Computed values

DFT-r2SCAN run on amorphous InGaZnO4 of low density (5.24 g/cm³), In atom (bonded to 5 O; 3.45 Å from the defect) at interstitial H (charge -1; as H on metal; nearest metals Ga at 1.6 Å, Zn at 3.1 Å, Zn at 3.2 Å, Ga at 3.2 Å and Zn at 3.3 Å) (remark: not checked against measurements; a learned potential made the glass; usually not the lowest form at this charge; without the cell's charged background, about 0.2 eV higher per unit of positive charge; with the core hole its sign may differ) finished: initial-state In 1s binding-energy shift (relative to its element's mean in the defect-free film) = -0.54 eV, initial-state In 1s binding-energy shift (relative to the same atom without the defect) = -0.04 eV
DFT-r2SCAN run on a-InGaZnO (In:Ga:Zn = 10:1:1), In atom (bonded to 6 O; 3.09 Å from the defect) at interstitial H (charge -1; as H on metal; nearest metals In at 1.8 Å, In at 2.7 Å, In at 2.7 Å, In at 3.1 Å and In at 3.1 Å) (remark: not checked against measurements; a learned potential made the glass; usually not the lowest form at this charge; without the cell's charged background, about 0.2 eV higher per unit of positive charge; with the core hole its sign may differ) finished: initial-state In 1s binding-energy shift (relative to its element's mean in the defect-free film) = 0.52 eV, initial-state In 1s binding-energy shift (relative to the same atom without the defect) = -0.01 eV